At the ωB97X-D3(BJ) level, gaseous CH2(SiCl3)2 (name: bis(trichlorosilyl)methane) shows a bond length r(Si-Cl) of 2.027 Å, a bond length r(C-Si) of 1.846 Å and a bond length r(C-H) of 1.095 Å.